Formula & Case & Method & Remark & Result \\
\hline
surface reaction C$_6$H$_6$* → CHCHCHCHCHCH* over Pt(111) & - & optB88-vdW//rev-vdW-DF2 & not checked against measurements & reaction energy with each species adsorbed separately 1.06 eV \\
RuAl(110) with 4.0 Cl per nm² on its terrace & etch step *RuCl2 + *Cl → RuCl3(g) (the Ru is an adatom, and takes Cl from the terrace), surface area of 1.00 nm² per cell & RPBE//r2SCAN+rVV10 & not checked against measurements; its electronic state is in doubt; r2SCAN+rVV10's magnetism here may be an artefact; the open-shell product is less sure & energy change of reaction through to fully separated products 3.29 eV; energy change on desorption of the gaseous product 2.54 eV; desorption energy of the gaseous product from its lowest adsorbed form found 2.84 eV \\
the reaction CH3CO* → CH3C* + O* on Rh(100) & - & optB88-vdW//rev-vdW-DF2 & not checked against measurements & reaction energy with each species adsorbed separately 0.00 eV \\
formation of Ta(CH$_3$O)$_4$(NH)* and CH$_3$OH* from Ta(CH$_3$O)$_5$(NH)* and H* on the nitrogen-terminated (10-11) facet of ε-TaN & - & r2SCAN+rVV10//rev-vdW-DF2 & this method puts whole depositions too far uphill & reaction energy with each species adsorbed separately 0.51 eV \\